r²SCAN run on Pt2RhO6(100) slab [#136] finished: work function Φ = 6.74 eV
PBE0 run on CaLaLuO4 [#62] finished: volume = 14.3 Å^3/atom
HSE run on NaLaSiO4 [#62] finished: volume = 14.6 Å^3/atom
HSE06+D3 run on SiS2 (silicon(IV) sulfide) [#137] finished: formation energy from the elements = -0.71 eV/atom; vs lab value: SiS2 (Ibam): formation enthalpy -250.6 kJ/mol (298 K)